O-vacancy–F complex near the SiO2/Si0.75Ge0.25(001) interface (Si0.75Ge0.25 strained to Si), depth in a-SiO2 = 5.6 Å, relative to interface 1
functional: HSE06 hybrid DFT
remark: one site in one model; shallow levels aren't counted
thermodynamically stable charge state for E_F at the Si0.75Ge0.25 valence band maximum: 1 e
equilibrium charge state with E_F at the conduction band edge of Si0.75Ge0.25: -1 e

a Si vacancy with added H near the interface of pseudomorphic Si0.75Ge0.25 on Si(001), 3.4 Å into the Si0.75Ge0.25 from interface 1
functional: HISS
remark: one site in one model; shallow levels aren't counted
thermodynamically stable charge state for E_F at the Si0.75Ge0.25 valence band maximum: 1 e
equilibrium charge state with E_F at the conduction band edge of Si0.75Ge0.25: -1 e